CH₃ adsorbed on CH₂CHCH₂-precovered Mo(321) with 2.7 CH₂CHCH₂ per nm², slab cell with a surface area of 1.11 nm² | r2SCAN+rVV10//rev-vdW-DF2 (remark: the same calculation in rev-vdW-DF2 missed its lab check on clean surfaces) | adsorption energy (negative values indicate binding) -2.42 eV | ΔE_ads relative to the clean surface (positive = weaker adsorption) 0.40 eV
Ru(CO)₅ on Al-terminated RuAl(100) with a preadsorbed CO density of 6.2 × 10¹⁴ cm⁻², slab cell with a surface area of 1.61 nm² | rev-vdW-DF2 (remark: this method missed its lab check on clean surfaces) | adsorption energy (negative values indicate binding) -2.20 eV | ΔE_ads relative to the clean surface (positive = weaker adsorption) -0.02 eV